{"formula": "Ti6MnBi2", "sg": "#189", "xc": "r2SCAN", "unsigned on-site spin magnetic moment (Mn, w/ SOC) [μB]": 2.41}
{"formula": "WICl3", "sg": "#15", "xc": "r2SCAN+U+rVV10", "unsigned on-site spin magnetic moment (W, w/ SOC) [μB]": 1.21}
{"formula": "Ni2Rh3Pt3", "sg": "#47", "xc": "r2SCAN", "unsigned on-site spin magnetic moment (Ni, w/ SOC) [μB]": 1.00, "unsigned on-site spin magnetic moment (Pt, w/ SOC) [μB]": 0.20, "total spin magnetic moment with spin-orbit coupling [μB per formula unit]": 3.97}
{"formula": "CsMgPuSe3", "sg": "#63", "xc": "r2SCAN+rVV10", "unsigned on-site spin magnetic moment (Pu, w/ SOC) [μB]": 4.66}
{"formula": "PaPuV2O8", "sg": "#1", "xc": "r2SCAN", "unsigned on-site spin magnetic moment (Pu, w/ SOC) [μB]": 3.57, "total spin magnetic moment with spin-orbit coupling [μB per formula unit]": 6.84}
{"formula": "Ag2Sc2US6", "sg": "#12", "xc": "r2SCAN", "unsigned on-site spin magnetic moment (U, w/ SOC) [μB]": 1.75}
{"formula": "WMnIr6", "sg": "#123", "xc": "r2SCAN", "unsigned on-site spin magnetic moment (Mn, w/ SOC) [μB]": 3.71, "total spin magnetic moment with spin-orbit coupling [μB per formula unit]": 3.63}
{"formula": "MgHfCoPt", "sg": "F-43m", "xc": "r2SCAN", "unsigned on-site spin magnetic moment (Co, w/ SOC) [μB]": 1.56}
{"formula": "LiAmSiO4", "sg": "#14", "xc": "r2SCAN", "unsigned on-site spin magnetic moment (Am, w/ SOC) [μB]": 5.27}
{"formula": "LiCmF4", "sg": "#88", "xc": "r2SCAN", "size of the spin moment μS per curium atom with spin-orbit interaction included [μB]": 6.27}
{"formula": "SrWMnP2", "sg": "#119", "xc": "r2SCAN", "unsigned on-site spin magnetic moment (Mn, w/ SOC) [μB]": 3.12, "total spin magnetic moment with spin-orbit coupling [μB per formula unit]": 2.93}
{"formula": "Ta3Fe", "sg": "#123", "xc": "r2SCAN", "unsigned on-site spin magnetic moment (Fe, w/ SOC) [μB]": 1.71}